Computed values

Formula  Space group  System  Functional  Calculated band gap [eV]  observed
zinc germanate (Zn2GeO4)  No. 121  in the Zn2SiO4 lattice  r2SCAN  2.8  unstrained Zn2GeO4 (R-3): band gap = 4.9 eV (300 K)
Cr2CP2  No. 12  in the V2CP2 lattice  HSE06+D3(BJ)  0.0  -